First-principles data

r²SCAN+rVV10 predicts that Ho-doped, O-deficient tetragonal Hf₀.₅Zr₀.₅O₂ (P42/nmc) with Ho on 6.25% of cation sites and compensating vacancies on 1.56% of O sites (σ = 0, single SQS configuration, Hf₁₅Zr₁₅Ho₂O₆₃) has a ⟨Z*⟩ of Ho of 3.99 e, a ⟨Z*⟩ of Hf of 5.28 e, a ⟨Z*⟩ of Zr of 5.40 e and a ⟨Z*⟩ of O of -2.67 e.